Simulation summary

Si-C bond-breaking step in wet etching of low-k SiCOH (modeled by the Si(OH)3-CH3 cluster) by aqueous HF2⁻, plus 2 explicit H2O, etchant conc. 1 M, proceeding associatively by DLPNO-CCSD(T)/CBS//B3LYP-D4 plus ωB97M-V/SMD solvation (remark: this method missed its lab check) => Gibbs free energy barrier at 25 °C (largest rise from the reactants or any preceding minimum) 154.6 kJ mol⁻¹, log10(k_Eyring/s⁻¹) per bond at 25 °C with 1 mol/L etchant -14.3
Al2O3 layer on the 4H-SiC(0001) surface, O atom (bonded to 2 Al at 1.71 to 1.77 Å with an angle of 111°; 4.7 Å from the defect's centre; 3.1 Å into the amorphous Al2O3 from the interface at the Si face (0001) of 4H-SiC) at interstitial H (charge -1; 2.9 Å into the amorphous Al2O3 from the interface at the Si face (0001) of 4H-SiC) in a stack by r²SCAN ΔSCF on HSE06 geometries (remark: atoms' shifts narrowly missed their lab check; one small model of the interface; includes a wider rearrangement of the stack) => O 1s core-level shift (CLS) referenced to the same atom in the defect-free cell -0.72 eV